{"formula": "monolayer SnSe on Bi(01-12)", "xc": "r2SCAN+rVV10", "unrelaxed work of separation [J/m²]": 0.449, "spacing [Å]": 3.25, "work function of the contact [eV]": 4.04, "change of vacuum level on adding the sheet [eV]": 0.108}
{"formula": "PbI2/WS2 heterobilayer", "xc": "HSE06 with r2SCAN's spin-orbit shift", "calculated lower sheet's gap [eV]": 2.04, "calculated upper sheet's gap [eV]": 2.54}